When an O(i) center in W2C (P-31m) (under 1 bar of O2, if no compound forms) is calculated with RPBE on rescaled r²SCAN geometries (remark: not checked against measurements), the log₁₀ ceq (dissolved O atoms per host atom, T = 100 °C) is -8.0, the log₁₀ ceq (dissolved O atoms per host atom, T = 400 °C) is -6.7 and the log₁₀ ceq (dissolved O atoms per host atom, T = 800 °C) is -6.0.